{"formula": "β-YAl3", "sg": "R-3m", "case": "r2SCAN structure", "xc": "PBEsol + Boltzmann transport with a constant mean free path", "remark": "the same calculation in r2SCAN missed its lab check; the mean Hall coefficient's sign depends on the scattering that is assumed", "low-field Hall coefficient R_0 for H ∥ a at T = 295 K [×10⁻¹⁰ m³/C]": 3.52, "low-field ordinary Hall coeff. (295 K, B ∥ c, n-type negative) [×10⁻¹⁰ m³/C]": -6.00, "low-field ordinary Hall constant at 295 K, averaged over field directions (positive if hole-like) [×10⁻¹⁰ m³/C]": 0.346}
{"formula": "NiSc₃C₄", "sg": "Immm", "case": "r2SCAN-optimized geometry with lattice parameters a < b < c", "xc": "LAK + Boltzmann transport with a constant mean free path", "remark": "the same calculation in r2SCAN missed its lab check; the mean Hall coefficient's sign depends on the scattering that is assumed; so anisotropic that a polycrystal's value can lie far from the mean", "low-field Hall coefficient R_0 for H ∥ a at T = 295 K [×10⁻¹⁰ m³/C]": 4.16, "ordinary low-field Hall coefficient R_H for B ∥ b at 295 K (negative for electrons) [×10⁻¹⁰ m³/C]": -0.835, "low-field ordinary Hall coeff. (295 K, B ∥ c, n-type negative) [×10⁻¹⁰ m³/C]": 3.16, "low-field ordinary Hall constant at 295 K, averaged over field directions (positive if hole-like) [×10⁻¹⁰ m³/C]": 2.16}
{"formula": "LaPd2Ga3", "sg": "P6/mmm", "case": "r2SCAN structure", "xc": "r2SCAN + Boltzmann transport with a constant relaxation time", "remark": "this method missed its lab check on Hall coefficients for a constant mean free path", "low-field Hall coefficient R_0 for H ∥ a at T = 295 K [×10⁻¹⁰ m³/C]": 1.05, "low-field ordinary Hall coeff. (295 K, B ∥ c, n-type negative) [×10⁻¹⁰ m³/C]": 0.644, "low-field ordinary Hall constant at 295 K, averaged over field directions (positive if hole-like) [×10⁻¹⁰ m³/C]": 0.914}
{"formula": "MoSi2-type CuHf₂", "sg": "I4/mmm", "xc": "PBEsol + Boltzmann transport with electron-phonon scattering", "remark": "the same calculation in r2SCAN missed its lab check on Hall coefficients for a constant mean free path", "low-field Hall coefficient R_0 for H ∥ a at T = 295 K [×10⁻¹⁰ m³/C]": 2.06, "low-field ordinary Hall coeff. (295 K, B ∥ c, n-type negative) [×10⁻¹⁰ m³/C]": 0.762, "low-field ordinary Hall constant at 295 K, averaged over field directions (positive if hole-like) [×10⁻¹⁰ m³/C]": 1.63, "phonon-limited Hall mobility at 295 K from direction-averaged transport coefficients [cm2/V·s]": 6.7}
{"formula": "PbPdY", "sg": "P6̄2m", "case": "r²SCAN geometry", "xc": "r2SCAN + Boltzmann transport with a constant relaxation time", "remark": "this method missed its lab check on Hall coefficients for a constant mean free path; so anisotropic that a polycrystal's value can lie far from the mean", "low-field Hall coefficient R_0 for H ∥ a at T = 295 K [×10⁻¹⁰ m³/C]": -0.244, "low-field ordinary Hall coeff. (295 K, B ∥ c, n-type negative) [×10⁻¹⁰ m³/C]": 26.6, "low-field ordinary Hall constant at 295 K, averaged over field directions (positive if hole-like) [×10⁻¹⁰ m³/C]": 8.69}
{"formula": "D022 Pd₃Nb", "sg": "I4/mmm", "case": "r²SCAN geometry", "xc": "PBEsol + Boltzmann transport with a constant relaxation time", "remark": "the same calculation in r2SCAN missed its lab check on Hall coefficients for a constant mean free path", "low-field Hall coefficient R_0 for H ∥ a at T = 295 K [×10⁻¹⁰ m³/C]": 2.29, "low-field ordinary Hall coeff. (295 K, B ∥ c, n-type negative) [×10⁻¹⁰ m³/C]": 4.28, "low-field ordinary Hall constant at 295 K, averaged over field directions (positive if hole-like) [×10⁻¹⁰ m³/C]": 2.95}
{"formula": "HfAs₂", "sg": "Pnma", "case": "r2SCAN cell and atomic positions, with c > a > b", "xc": "HSE06 + Boltzmann transport with a constant mean free path", "remark": "the same calculation in r2SCAN missed its lab check; a component's sign depends on the scattering that is assumed; so anisotropic that a polycrystal's value can lie far from the mean", "low-field Hall coefficient R_0 for H ∥ a at T = 295 K [×10⁻¹⁰ m³/C]": 53.7, "ordinary low-field Hall coefficient R_H for B ∥ b at 295 K (negative for electrons) [×10⁻¹⁰ m³/C]": -30.5, "low-field ordinary Hall coeff. (295 K, B ∥ c, n-type negative) [×10⁻¹⁰ m³/C]": 22.2, "low-field ordinary Hall constant at 295 K, averaged over field directions (positive if hole-like) [×10⁻¹⁰ m³/C]": 15.1}
{"formula": "SnAgLi₂", "sg": "Fm3̄m", "case": "r²SCAN geometry", "xc": "r2SCAN with spin–orbit coupling + Boltzmann transport with a constant relaxation time", "remark": "the same calculation in r2SCAN missed its lab check on Hall coefficients for a constant mean free path; the lattice has imaginary phonons at 295 K in one or more functionals", "ordinary R_H at 295 K (low-field limit, negative if electron-like) [×10⁻¹⁰ m³/C]": 0.326}
{"formula": "Rh3Pb2S2", "sg": "R-3m", "case": "r2SCAN structure", "xc": "LAK + Boltzmann transport with a constant mean free path", "remark": "the same calculation in r2SCAN missed its lab check", "low-field Hall coefficient R_0 for H ∥ a at T = 295 K [×10⁻¹⁰ m³/C]": -5.81, "low-field ordinary Hall coeff. (295 K, B ∥ c, n-type negative) [×10⁻¹⁰ m³/C]": -2.44, "low-field ordinary Hall constant at 295 K, averaged over field directions (positive if hole-like) [×10⁻¹⁰ m³/C]": -4.69}
{"formula": "Ni2Zn3Si", "sg": "Fd-3m", "case": "r2SCAN structure", "xc": "r2SCAN + Boltzmann transport with a constant relaxation time", "remark": "this method missed its lab check on Hall coefficients for a constant mean free path", "ordinary R_H at 295 K (low-field limit, negative if electron-like) [×10⁻¹⁰ m³/C]": 1.66}
{"formula": "Pd₄Zr₃", "sg": "R3̄", "case": "r²SCAN geometry", "xc": "r2SCAN with spin–orbit coupling + Boltzmann transport with a constant relaxation time", "remark": "the same calculation in r2SCAN missed its lab check on Hall coefficients for a constant mean free path; a component's sign depends on the scattering that is assumed", "low-field Hall coefficient R_0 for H ∥ a at T = 295 K [×10⁻¹⁰ m³/C]": 3.04, "low-field ordinary Hall coeff. (295 K, B ∥ c, n-type negative) [×10⁻¹⁰ m³/C]": -2.10, "low-field ordinary Hall constant at 295 K, averaged over field directions (positive if hole-like) [×10⁻¹⁰ m³/C]": 1.33}
{"formula": "Pd₄Y₃", "sg": "R3̄", "case": "r²SCAN geometry", "xc": "HSE06 + Boltzmann transport with a constant mean free path", "remark": "the same calculation in r2SCAN missed its lab check; the mean Hall coefficient's sign depends on the scattering that is assumed", "low-field Hall coefficient R_0 for H ∥ a at T = 295 K [×10⁻¹⁰ m³/C]": 1.36, "low-field ordinary Hall coeff. (295 K, B ∥ c, n-type negative) [×10⁻¹⁰ m³/C]": 4.78, "low-field ordinary Hall constant at 295 K, averaged over field directions (positive if hole-like) [×10⁻¹⁰ m³/C]": 2.50}
{"formula": "beta-PbLi", "sg": "Pm3̄m", "xc": "RPBE + Boltzmann transport with electron-phonon scattering", "remark": "the same calculation in r2SCAN missed its lab check on Hall coefficients for a constant mean free path; the lattice has imaginary phonons at 295 K in one or more functionals; may not be converged; the phonons aren't converged", "ordinary R_H at 295 K (low-field limit, negative if electron-like) [×10⁻¹⁰ m³/C]": -0.096, "μ_Hall (T = 295 K, e-ph scattering only) [cm2/V·s]": 0.63}
{"formula": "NiRhAs", "sg": "P4/nmm", "case": "r2SCAN structure", "xc": "r2SCAN + Boltzmann transport with a constant mean free path", "remark": "this method missed its lab check; the bands' parts of the mean Hall coefficient nearly cancel, so unequal scattering could change even its sign", "low-field Hall coefficient R_0 for H ∥ a at T = 295 K [×10⁻¹⁰ m³/C]": -4.20, "low-field ordinary Hall coeff. (295 K, B ∥ c, n-type negative) [×10⁻¹⁰ m³/C]": 0.764, "low-field ordinary Hall constant at 295 K, averaged over field directions (positive if hole-like) [×10⁻¹⁰ m³/C]": -2.54}
{"formula": "In₂Mg₅", "sg": "Ibam", "case": "geometry optimized at the r²SCAN level, axis convention c < a < b", "xc": "LAK + Boltzmann transport with a constant mean free path", "remark": "the same calculation in r2SCAN missed its lab check", "low-field Hall coefficient R_0 for H ∥ a at T = 295 K [×10⁻¹⁰ m³/C]": -1.19, "ordinary low-field Hall coefficient R_H for B ∥ b at 295 K (negative for electrons) [×10⁻¹⁰ m³/C]": -0.381, "low-field ordinary Hall coeff. (295 K, B ∥ c, n-type negative) [×10⁻¹⁰ m³/C]": 1.07, "low-field ordinary Hall constant at 295 K, averaged over field directions (positive if hole-like) [×10⁻¹⁰ m³/C]": -0.167}
{"formula": "tetragonal LaC₂", "case": "r²SCAN geometry", "xc": "PBEsol + Boltzmann transport with a constant relaxation time", "remark": "the same calculation in r2SCAN missed its lab check on Hall coefficients for a constant mean free path", "low-field Hall coefficient R_0 for H ∥ a at T = 295 K [×10⁻¹⁰ m³/C]": -3.07, "low-field ordinary Hall coeff. (295 K, B ∥ c, n-type negative) [×10⁻¹⁰ m³/C]": -2.48, "low-field ordinary Hall constant at 295 K, averaged over field directions (positive if hole-like) [×10⁻¹⁰ m³/C]": -2.88}
{"formula": "Co₂YB₂", "sg": "I4/mmm", "case": "r²SCAN geometry", "xc": "LAK + Boltzmann transport with a constant relaxation time", "remark": "the same calculation in r2SCAN missed its lab check on Hall coefficients for a constant mean free path", "low-field Hall coefficient R_0 for H ∥ a at T = 295 K [×10⁻¹⁰ m³/C]": 2.02, "low-field ordinary Hall coeff. (295 K, B ∥ c, n-type negative) [×10⁻¹⁰ m³/C]": 1.98, "low-field ordinary Hall constant at 295 K, averaged over field directions (positive if hole-like) [×10⁻¹⁰ m³/C]": 2.01}
{"formula": "Mg₂Ca", "sg": "P6₃/mmc", "case": "r²SCAN geometry", "xc": "PBEsol + Boltzmann transport with a constant relaxation time", "remark": "the same calculation in r2SCAN missed its lab check on Hall coefficients for a constant mean free path", "low-field Hall coefficient R_0 for H ∥ a at T = 295 K [×10⁻¹⁰ m³/C]": 1.29, "low-field ordinary Hall coeff. (295 K, B ∥ c, n-type negative) [×10⁻¹⁰ m³/C]": 1.64, "low-field ordinary Hall constant at 295 K, averaged over field directions (positive if hole-like) [×10⁻¹⁰ m³/C]": 1.41}
{"formula": "Y3Ni6Ga2", "sg": "Im-3m", "case": "r2SCAN structure", "xc": "HSE06 + Boltzmann transport with a constant mean free path", "remark": "the same calculation in r2SCAN missed its lab check", "ordinary R_H at 295 K (low-field limit, negative if electron-like) [×10⁻¹⁰ m³/C]": 0.143}
{"formula": "body-centered cubic Sr", "case": "r²SCAN geometry", "xc": "HSE06 + Boltzmann transport with a constant mean free path", "remark": "the same calculation in r2SCAN missed its lab check", "ordinary R_H at 295 K (low-field limit, negative if electron-like) [×10⁻¹⁰ m³/C]": -0.989}
{"formula": "Zr3Al3C5", "sg": "P63/mmc", "case": "r2SCAN structure", "xc": "r2SCAN + Boltzmann transport with a constant relaxation time", "remark": "this method missed its lab check on Hall coefficients for a constant mean free path; so anisotropic that a polycrystal's value can lie far from the mean; numerically unsure, as it hardly conducts in one direction", "low-field Hall coefficient R_0 for H ∥ a at T = 295 K [×10⁻¹⁰ m³/C]": -6.50, "low-field ordinary Hall coeff. (295 K, B ∥ c, n-type negative) [×10⁻¹⁰ m³/C]": -5.17, "low-field ordinary Hall constant at 295 K, averaged over field directions (positive if hole-like) [×10⁻¹⁰ m³/C]": -6.06}
{"formula": "SrHg2", "sg": "Imma", "case": "r2SCAN structure, axes a < b < c", "xc": "HSE06 + Boltzmann transport with a constant mean free path", "remark": "the same calculation in r2SCAN missed its lab check; a component's sign depends on the scattering that is assumed", "low-field Hall coefficient R_0 for H ∥ a at T = 295 K [×10⁻¹⁰ m³/C]": 0.232, "ordinary low-field Hall coefficient R_H for B ∥ b at 295 K (negative for electrons) [×10⁻¹⁰ m³/C]": 9.09, "low-field ordinary Hall coeff. (295 K, B ∥ c, n-type negative) [×10⁻¹⁰ m³/C]": -0.117, "low-field ordinary Hall constant at 295 K, averaged over field directions (positive if hole-like) [×10⁻¹⁰ m³/C]": 3.07}
{"formula": "HfNiGa", "sg": "P-62m", "case": "r2SCAN structure", "xc": "r2SCAN + Boltzmann transport with a constant mean free path", "remark": "this method missed its lab check; may not be converged; so anisotropic that a polycrystal's value can lie far from the mean; numerically unsure, as it hardly conducts in one direction", "low-field Hall coefficient R_0 for H ∥ a at T = 295 K [×10⁻¹⁰ m³/C]": 0.790, "low-field ordinary Hall coeff. (295 K, B ∥ c, n-type negative) [×10⁻¹⁰ m³/C]": 55.4, "low-field ordinary Hall constant at 295 K, averaged over field directions (positive if hole-like) [×10⁻¹⁰ m³/C]": 19.0}
{"formula": "GaAuMg", "sg": "P6̄2m", "case": "r²SCAN geometry", "xc": "HSE06 + Boltzmann transport with a constant mean free path", "remark": "the same calculation in r2SCAN missed its lab check; the mean Hall coefficient's sign depends on the scattering that is assumed", "low-field Hall coefficient R_0 for H ∥ a at T = 295 K [×10⁻¹⁰ m³/C]": -0.258, "low-field ordinary Hall coeff. (295 K, B ∥ c, n-type negative) [×10⁻¹⁰ m³/C]": 0.215, "low-field ordinary Hall constant at 295 K, averaged over field directions (positive if hole-like) [×10⁻¹⁰ m³/C]": -0.100}